Calculated properties

tin-doped α-Ga2O3 (R-3c), 6.25% Ga-site substitution, 2.6×10²¹ cm⁻³, periodically repeated neutral dopants, lattice constants fixed at the undoped r2SCAN values, no SOC by LAK on r²SCAN geometries (remark: not checked against measurements) => Fermi level position above the CBM (pristine host, same electron density, compensating jellium) 1.792 eV
niobium-doped α-Ga2O3 (R-3c), 6.25% Ga-site substitution, 2.6×10²¹ cm⁻³, periodically repeated neutral dopants, lattice constants fixed at the undoped r2SCAN values, no SOC by DFT (r2SCAN) (remark: not checked against measurements; dopant states pin the Fermi level, so the carrier count is an estimate) => Fermi energy measured from the bottom of the conduction band for rigid filling of the undoped host bands with as many electrons 0.253 eV, electronic density of states at E_F from the undoped band structure, rigidly filled with the same number of conduction electrons 5e+20 per eV per cm³